Σ67 (776)[1-10] symmetric tilt grain boundary in bcc W by r2SCAN → shortest W-W distance 2.43 Å